DFT results

When Pb7SnTe8 [Fm-3m] is calculated with r2SCAN+rVV10, the elongation of the equilibrium crystal shape is 1, the flatness of the equilibrium crystal habit is 1, the fractional area of the dominant set of symmetry-equivalent faces on the Wulff polyhedron is 49 %, the weighted surface energy of the Wulff shape is 0.38 J/m2, the E_form (5 nm NP) is -0.356 eV per atom and the sphericity of the Wulff shape is 0.928.

When monoclinic yttrium sesquioxide is calculated with r2SCAN meta-GGA, the elongation of the equilibrium crystal shape is 1.03, the flatness of the equilibrium crystal habit is 1.275, the fractional area of the dominant set of symmetry-equivalent faces on the Wulff polyhedron is 27 %, the weighted surface energy of the Wulff shape is 1.10 J/m2, the E_form (5 nm NP) is -3.710 eV per atom and the sphericity of the Wulff shape is 0.88. Experimentally, it has a mean surface energy of 2.78 J/m² (monoclinic, surface enthalpy).

When 4H-barium rhodate [P63/mmc] is calculated with r2SCAN meta-GGA, the elongation of the equilibrium crystal shape is 1.23, the flatness of the equilibrium crystal habit is 1, the fractional area of the dominant set of symmetry-equivalent faces on the Wulff polyhedron is 43 %, the weighted surface energy of the Wulff shape is 1.02 J/m2, the E_form (5 nm NP) is -1.738 eV per atom and the sphericity of the Wulff shape is 0.94.

When orthorhombic barium digermanide is calculated with r2SCAN+rVV10, the elongation of the equilibrium crystal shape is 1.018, the flatness of the equilibrium crystal habit is 1, the fractional area of the dominant set of symmetry-equivalent faces on the Wulff polyhedron is 24 %, the weighted surface energy of the Wulff shape is 0.63 J/m2, the E_form (5 nm NP) is -0.497 eV per atom and the sphericity of the Wulff shape is 0.96.

When TiTaN [P3m1] is calculated with r2SCAN meta-GGA, the elongation of the equilibrium crystal shape is 1.12, the flatness of the equilibrium crystal habit is 1, the fractional area of the dominant set of symmetry-equivalent faces on the Wulff polyhedron is 77 %, the weighted surface energy of the Wulff shape is 2.40 J/m2, the E_form (5 nm NP) is -1.006 eV per atom and the sphericity of the Wulff shape is 0.88.

When Ti3PdO [Cmcm] is calculated with r2SCAN meta-GGA, the elongation of the equilibrium crystal shape is 1.1, the flatness of the equilibrium crystal habit is 1, the fractional area of the dominant set of symmetry-equivalent faces on the Wulff polyhedron is 33 %, the weighted surface energy of the Wulff shape is 1.925 J/m2, the E_form (5 nm NP) is -1.195 eV per atom and the sphericity of the Wulff shape is 0.95.

We ran r2SCAN+rVV10 on Sr5Ga2Bi [I4/mcm] and found that its elongation of the equilibrium crystal shape is 1, its flatness of the equilibrium crystal habit is 1.171, its fractional area of the dominant set of symmetry-equivalent faces on the Wulff polyhedron is 31 %, its weighted surface energy of the Wulff shape is 0.66 J/m2, its E_form (5 nm NP) is -0.450 eV per atom and its sphericity of the Wulff shape is 0.97.

When Sr3Al3N5 [P-1] is calculated with r2SCAN meta-GGA, the elongation of the equilibrium crystal shape is 1.17, the flatness of the equilibrium crystal habit is 1.37, the fractional area of the dominant set of symmetry-equivalent faces on the Wulff polyhedron is 22 %, the weighted surface energy of the Wulff shape is 1.17 J/m2, the E_form (5 nm NP) is -1.147 eV per atom and the sphericity of the Wulff shape is 0.89.